First-principles data

| formula | space group | case | method | remark | result |
|---|---|---|---|---|---|
| TaV3Ir2Co4 | Cmmm | - | BEEF-vdW | - | electronic DOS in a window of about ±0.4 eV centered on the Fermi energy 0.991 states/eV per atom |
| Cu2Sc2S5 | #84 | - | DFT-HSE06 | - | ΔHf -1.0 eV atom⁻¹ |
| TiCr2S6 | C2/m | - | rVV10 | - | magnetization M 0.5 μB/atom |
| BiU2N2 | #139 | +2.4% biaxial strain parallel to (001) | DFT (LDA) | - | electronic DOS in a window of about ±0.2 eV centered on the Fermi energy 1.988 states/eV per atom; degree of spin polarisation around EF 97.35 %; largest on-site spin moment 1.203 μ_B |
| Pd2NiCo | #187 | - | DFT-r2SCAN | - | density 10.47 g/cc; average nearest-neighbor distance 2.605 Å; a 2.677 Å; c-axis length 16.90 Å; ⟨d⟩ from the Pd site to its 12 NNs 2.647 Å |
| Cu2Mo | #139 | - | DFT-PBEsol | - | softest optical mode frequency at q = 0 (negative if unstable) 156.1 cm⁻¹ |
| Ta2WS4Se2 | #187 | - | DFT (LDA) | doubtful: it includes the strain energy of another functional's geometry | ΔHf -1.0 eV atom⁻¹ |
| pyrochlore Pt2Lu2O7 | - | - | DFT-HSE06 | - | calculated lowest direct bandgap 3.797 eV; median optical transition energy E_med 7.681 eV |
| TaS2H | R3m | - | DFT-r2SCAN | - | effective mass of electrons 0.66 m₀ |
| Ag2Rh2Ca3SrN2 | #69 | - | DFT-PBEsol | - | electronic DOS in a window of about ±0.2 eV centered on the Fermi energy 0.397 states/eV per atom; Voigt–Reuss–Hill shear modulus 41.04 GPa; Young's modulus (Voigt–Reuss–Hill average) 105.0 GPa; polycrystalline Poisson's ratio ν (Hill average) 0.279; longitudinal sound speed in the polycrystalline material 4.876 km s⁻¹; transverse elastic wave velocity in the polycrystal 2.698 km s⁻¹ |
| InGeTe2 | #123 | - | DFT-HSE06 | - | calculated bandgap energy 0.0 eV |
| Mo5NbTa4 | #123 | - | PET-OMat-S (machine-learned potential) | - | ΔHf -0.2 eV atom⁻¹ |
| TlCuO2 | #115 | - | MACE-MPA-0 (machine-learned potential) | - | bulk modulus B0 86 GPa |
| SiGeO4 | #82 | shear strain of +5.4% between the [100] and [001] directions | DFT-r2SCAN | - | effective mass of electrons 0.54 m₀ |
| BaAs | #187 | - | DFT-r2SCAN | - | density 4.819 g/cc; average nearest-neighbor distance 2.996 Å; a 5.177 Å; c-axis length 6.302 Å; mean first-shell distance ⟨R⟩ for the As site 2.604 Å |
| Fe3MnHf2 | #166 | - | DFT-r2SCAN | - | a 4.943 Å; c-axis length 12.38 Å; density 11.02 g/cc; average nearest-neighbor distance 2.621 Å |
| Pb3Sn2HgTe6 | C2/m | - | DFT-PBEsol | - | electronic DOS in a window of about ±0.4 eV centered on the Fermi energy 0.276 states/eV per atom; Voigt–Reuss–Hill shear modulus 18.77 GPa; Young's modulus (Voigt–Reuss–Hill average) 49.64 GPa; polycrystalline Poisson's ratio ν (Hill average) 0.322; longitudinal sound speed in the polycrystalline material 2.986 km s⁻¹; transverse elastic wave velocity in the polycrystal 1.530 km s⁻¹ |
| Ga4AuAg2Sr | #139 | [001] axis strained by +3.6%, remaining dimensions unchanged | DFT-PBEsol | - | electronic DOS in a window of about ±0.4 eV centered on the Fermi energy 0.391 states/eV per atom; uniaxial tensile stress (negative in compression) 3.173 GPa |
| Sb3S4 | R-3m | - | DFT-HSE06 | - | electronic DOS in a window of about ±0.2 eV centered on the Fermi energy 0.337 states/eV per atom |
| C16H11N3 | #2 | under 1 GPa pressure | DFT (LDA) | doubtful | effective mass of electrons 5.56 m₀ |
| AuAlTeSe | P4mm | at 2 GPa | DFT-PBEsol | - | electronic DOS in a window of about ±0.2 eV centered on the Fermi energy 0.235 states/eV per atom |
| Hf4SnS9Te | P3m1 | - | r²SCAN+D3(BJ) | - | electronic DOS in a window of about ±0.4 eV centered on the Fermi energy 0.141 states/eV per atom |
| CoCrS2Br2 | - | sheet, +2% uniaxial strain along a shortest lattice vector, other dimensions held | DFT (LDA) | - | largest on-site spin moment 2.638 μ_B |
| AuCuNi6 | #10 | - | DFT-PBEsol | - | electronic DOS in a window of about ±0.2 eV centered on the Fermi energy 1.484 states/eV per atom; degree of spin polarisation around EF -73.78 %; largest on-site spin moment 0.547 μ_B |
| TiTcPdAl | F-43m | - | DFT-r2SCAN | - | ΔHf -0.7 eV atom⁻¹ |
| Al5Cu2Ni2Co | #99 | - | DFT-HSE06 | - | transverse elastic wave velocity in the polycrystal 3.744 km s⁻¹; Debye temperature (elastic) 536.3 K |
| AlInIr4Mn2 | #123 | - | PET-OMat-S (machine-learned potential) | - | ΔHf -0.4 eV atom⁻¹ |
| Sr3AsClBr2 | #123 | +1% biaxial strain parallel to (001), zero out-of-plane strain | DFT-HSE06 | - | calculated lowest direct bandgap 2.360 eV; hole conductivity effective mass (directional harmonic mean) 0.416 m₀; ΔE vs. the undeformed cell 1.562 meV atom⁻¹; average of the two in-plane principal stresses (tension taken as positive) 0.825 GPa |
| InFe3 | #194 | 120° spin configuration | DFT-PBEsol | - | electronic DOS in a window of about ±0.2 eV centered on the Fermi energy 1.406 states/eV per atom; largest on-site spin moment 1.998 μ_B; energy relative to the FM-initialized state 277.7 meV per Fe atom |
| TiLi2Na2S2O2 | #12 | under 12 GPa pressure | DFT-r2SCAN | - | a 11.11 Å; b 3.152 Å; c-axis length 7.464 Å; density 3.164 g/cc; average nearest-neighbor distance 2.033 Å; shortest O–neighbor distance in the first coordination shell 1.798 Å |
| Hg2CdSSe2 | #44 | - | DFT-HSE06 | - | calculated bandgap energy 0.5 eV |
| Ti5Cu6Al | Immm | - | DFT-PBEsol | - | ΔHf -0.1 eV atom⁻¹ |